Pd6NiIn5 (Immm), (001) slab, 19.4 Å thick film | LDA | work function: 4.5 eV
Rb2CdSnTe4 (I-42m) | r2SCAN | lattice constant a: 8.948 Å | lattice constant c: 7.470 Å
Mg3ZnBi2Sb2N8 (P1) | HSE06 | density: 6.373 g/cm³ | mean distance to the nearest neighbour: 2.044 Å | lattice constant a: 5.436 Å | lattice constant b: 5.776 Å | lattice constant c: 7.567 Å | mean distance from Mg to its 4 nearest neighbours: 2.130 Å
Ca2Ni2Zn (Immm), (100) slab, 8.2 Å thick film | HSE06 (remark: doubtful: it includes the strain energy of another functional's geometry) | surface energy: 0.9 J/m2
Sn8C4AsPSe2 (Imm2) | PBEsol | density of states within about 0.4 eV of the Fermi level: 0.252 states/eV per atom | energy of mixing from Sn4C2AsSe and Sn4C2PSe in the P-6m2 structure: 2.957 meV/atom
ScAlO3 perovskite (Pnma), Sr substituting for Sc, 1 in 8 | r2SCAN+rVV10 | substitution energy: 5.3 eV
LaPtGe2 (Cmcm), (001) slab, 4.4 Å thick film | PBEsol | work function: 4.1 eV
Mn2Ni3Ge (R-3m) | PBEsol | density of states within about 0.4 eV of the Fermi level: 0.688 states/eV per atom | spin polarisation near the Fermi level: -20.77 % | largest spin moment on one atom: 3.584 μB
Ru3RhAl4 (P4/mmm) | r2SCAN+SOC | calculated band gap: 0.0 eV
Zr6RuBi2 (P31m), Na substituting for Zr (14-fold site), 1 in 18 | r2SCAN | lattice constant a: 7.931 Å | lattice constant c: 3.752 Å | mean distance from the doped site to its 2 nearest neighbours: 2.944 Å | change in volume per atom: 0.624 %
C15 TiCo2, substitutional Pt on the Co site (PtCo), 1/16 substitution | SOGGA | substitution energy: -0.3 eV
YAlSi (P31m), neutral Si-on-Al antisite, 54-atom cell | r2SCAN | density of states within about 0.4 eV of the Fermi level: 0.384 states/eV per atom
Ca4PtAu (C2/c), (001) surface, 10.9 Å film | WC | calculated band gap: 0.0 eV
Y5Ir2O12 (C2/m) | optPBE-vdW (remark: doubtful: it includes the strain energy of another functional's geometry) | energy of formation: -2.9 eV/atom
Mg4La2IrCu (Amm2), neutral Mg-site vacancy (VMg) (next to 2 Cu, 1 Ir, 5 La and 4 Mg), 24-site supercell | BLYP | density of states within about 0.4 eV of the Fermi level: 0.658 states/eV per atom
Mn3Fe2Co3 (Pmm2) | v2-sregTM (remark: doubtful) | calculated band gap: 0.0 eV
TaSi2 (P3_212), substitutional Mn on the Ta site (MnTa), 1/9 substitution | SevenNet-l3i5 (machine-learned potential) | substitution energy: 1.3 eV
Zr2Pt2SiGe (Pmn2_1) | r2SCAN | energy of mixing from ZrPtSi and ZrPtGe in the Pnma structure: -1.432 meV/atom
NiAgIn2 (Imm2), (010) slab, 4.3 Å thick film | PBEsol (remark: doubtful: the cells may differ in a second way, such as a distortion that only some of them made, so their differences needn't come from the stated change) | density of states within about 0.2 eV of the Fermi level: 0.667 states/eV per atom
CdAlSbSe (R3m), substitutional Ga on the Al site (GaAl), 6.25% Ga-doped | HSE06 | lattice constant a: 4.351 Å | lattice constant c: 21.25 Å | mean distance from the doped site to its 4 nearest neighbours: 2.604 Å | change in volume per atom: -0.015 %
Ta3Mo (Pmma), (100) surface, 6.9 Å film | r2SCAN | surface energy: 2.8 J/m2
FeNiZn2 (P4mm), Mn substituting for Fe, 1 in 8 | HSE06 | density of states within about 0.4 eV of the Fermi level: 0.271 states/eV per atom | spin polarisation near the Fermi level: -24.00 % | net spin moment of the cell: 28.73 μB | largest spin moment on one atom: 3.949 μB
Ti6Ni7Al16 (Fm-3m), neutral Ni-site vacancy (VNi) (site 2 of 2), 29-site supercell | PBEsol | density of states within about 0.4 eV of the Fermi level: 0.455 states/eV per atom
AgIn2Te3I (P1), neutral Te-site vacancy (VTe) (next to 3 In), relative to the pure elements, supercell of 28 atoms | MACE-MPA-0 (machine-learned potential) | defect formation energy: 1.7 eV
MoNi2, (001) slab, thickness ≈ 8 Å, indexed as {0001} in the underlying hexagonal cell, Pd substituted for the outermost Ni | r2SCAN (remark: doubtful: the average over energy may be far from the value at the Fermi level itself, and can even change the other way) | density of states within about 0.2 eV of the Fermi level: 0.844 states/eV per atom
A15 V3Pd, substitutional Pt on the vanadium site (Pt_{V}), 1/24 substitution | PET-OMat-S (machine-learned potential) | substitution energy: -0.8 eV
HfPdNi (I4mm) | PET-OMat-S (machine-learned potential) | volume: 16 Å³/atom
Ba2Ir3O8 (C2/m), F substituting for O (site 2 of 3), 1 in 16 | HSE06 | substitution energy: -1.2 eV
BaAg4Zn (P-6m2) | optPBE-vdW | density of states within about 0.4 eV of the Fermi level: 0.426 states/eV per atom
AlPS4 (C2/m), atomically thin sheet, 1-layer | rVV10 | ionization energy: 6.3 eV
MgHg3Se4 (P-43m), I substituting for Se, 1 in 16 | r2SCAN | calculated widest gap near the Fermi level: 0.301 eV | calculated gap between filled and empty levels: 0.000 eV
ZnSe (P4/nmm) | rVV10 | elastic constant C44: 15.66 GPa | Poisson's ratio (Hill average): 0.247; vs measured: ZnSe (F-43m): Poisson's ratio 0.29